titanium iron cobalt silicide TiFeCoSi in F-43m, cubic
functional: r2SCAN
elastic shear modulus: 128 GPa
Young's modulus: 318 GPa

strontium rhenium oxide SrReO4 in Pbcn, orthorhombic
functional: r2SCAN
density: 6.21 g/cm^3
energy relative to the most stable decomposition products: 19 meV/atom
cohesive energy of the solid: 5.80 eV/atom